formula; symmetry; case; method; specific surface energy [J m-2]
NbTa2AsP2(010) surface; Amm2, #38; slab thickness = 5.0 Å; r²SCAN+D3(BJ)-ATM; 2.69